* La₂Mg₄IrPd (#38): DFT (r2SCAN) permittivity at 633 nm (ε1) -3.4, permittivity at 633 nm (ε2) 19
* LaY₂AlC (#123): DFT (r2SCAN) permittivity at 633 nm (ε1) 6.1, permittivity at 633 nm (ε2) 18
* Li₂La₃Pb₄ (#12): DFT (r2SCAN) permittivity at 633 nm (ε1) 5.5, permittivity at 633 nm (ε2) 19
* Hf₆NiAs₂ (#189): DFT (r2SCAN) permittivity at 633 nm (ε1) -1.6, permittivity at 633 nm (ε2) 24
* VRuRh₄ (#65): DFT (r2SCAN) permittivity at 633 nm (ε1) -29, permittivity at 633 nm (ε2) 44
* La₂Pd₄Zn₃ (#64): DFT (r2SCAN) permittivity at 633 nm (ε1) -1.5, permittivity at 633 nm (ε2) 17
* ScPt₅Ga (#123): DFT (r2SCAN) permittivity at 633 nm (ε1) 9.6, permittivity at 633 nm (ε2) 33
* BaRh₃Si₂ (#191): DFT (r2SCAN) permittivity at 633 nm (ε1) -3.3, permittivity at 633 nm (ε2) 18
* VAlB₄ (#71): DFT (r2SCAN) permittivity at 633 nm (ε1) 1.9, permittivity at 633 nm (ε2) 14
* BaAuGa (#187): DFT (r2SCAN) permittivity at 633 nm (ε1) -6.4, permittivity at 633 nm (ε2) 11
* Sc₆Te₃Se₂S (#12): DFT (r2SCAN) permittivity at 633 nm (ε1) -1.0, permittivity at 633 nm (ε2) 8.7
* Hf8Co2Pt (C2/m): DFT (r2SCAN) permittivity at 633 nm (ε1) 2.6, permittivity at 633 nm (ε2) 23
* TiNi₂Ga₂ (#59): DFT (r2SCAN) permittivity at 633 nm (ε1) 2.7, permittivity at 633 nm (ε2) 19
* BaLaB₁₂ (#123): DFT (r2SCAN) permittivity at 633 nm (ε1) 6.3, permittivity at 633 nm (ε2) 0.83
* HfZrSnC (#164): DFT (r2SCAN) permittivity at 633 nm (ε1) 3.4, permittivity at 633 nm (ε2) 16
* Pd₂NiAl (#225): DFT (r2SCAN) permittivity at 633 nm (ε1) 1.9, permittivity at 633 nm (ε2) 13
* BaSrCa2In4 (R-3m): DFT (r2SCAN) permittivity at 633 nm (ε1) -9.3, permittivity at 633 nm (ε2) 12
* SrHf₃N₄ (#194): DFT (r2SCAN) permittivity at 633 nm (ε1) -7.3, permittivity at 633 nm (ε2) 2.7
* IrCuGaAl (#67): DFT (r2SCAN) permittivity at 633 nm (ε1) 13, permittivity at 633 nm (ε2) 28
* MgAu₆Ge (#123): DFT (r2SCAN) permittivity at 633 nm (ε1) -14, permittivity at 633 nm (ε2) 15
* YRhAs (P-62m): DFT (r2SCAN) permittivity at 633 nm (ε1) 6.5, permittivity at 633 nm (ε2) 14
* Cr₂B₃ (#63): DFT (r2SCAN) permittivity at 633 nm (ε1) -0.31, permittivity at 633 nm (ε2) 23
* Pb₂CdPtO₆ (#65): DFT (r2SCAN) permittivity at 633 nm (ε1) 4.9, permittivity at 633 nm (ε2) 4.2
* Sr₃Au₂Zn₄ (#12): DFT (r2SCAN) permittivity at 633 nm (ε1) -11, permittivity at 633 nm (ε2) 11
* Ba₆PSe₂Br₃ (#12): r2SCAN+rVV10 permittivity at 633 nm (ε1) 2.4, permittivity at 633 nm (ε2) 0.31
* HfZrCTe (#160): DFT (r2SCAN) permittivity at 633 nm (ε1) 5.1, permittivity at 633 nm (ε2) 15
* Sc2AuZn (P4/mmm): DFT (r2SCAN) permittivity at 633 nm (ε1) -0.55, permittivity at 633 nm (ε2) 11
* HfPdSi (#62): DFT (r2SCAN) permittivity at 633 nm (ε1) 6.9, permittivity at 633 nm (ε2) 27
* SmB₂C₂ (#127): DFT (r2SCAN) permittivity at 633 nm (ε1) 0.05, permittivity at 633 nm (ε2) 5.6
* ScMg₂Ag₃ (#123): DFT (r2SCAN) permittivity at 633 nm (ε1) -8.4, permittivity at 633 nm (ε2) 12
* LaPt₂Al₃ (#191): DFT (r2SCAN) permittivity at 633 nm (ε1) -5.3, permittivity at 633 nm (ε2) 14
* Ti₆NSe₂ (#12): DFT (r2SCAN) permittivity at 633 nm (ε1) -1.3, permittivity at 633 nm (ε2) 22